DFT results

compound & space group & theory & remark & ΔH$_{mix}$ relative to HfZrO$_4$ (P21/c) and TiZrO$_4$ (P21/c) [meV per atom] \\
\hline
Zr$_2$TiHfO$_8$ & P-1, triclinic & r2SCAN & doubtful: it includes the strain energy of another functional's geometry & 6.367 \\